formula, symmetry, functional, R(450 nm) [%], R(550 nm) [%], R(633 nm) [%], R(650 nm) [%]
Y₃Hf₃Rh₉Si₂ (yttrium hafnium rhodium silicide), P-62m, DFT (r2SCAN), 41, 47, 57, 58
Nb₂IrGa₃ intermetallic, P6₃/mmc, DFT (r2SCAN), 50, 50, 52, 51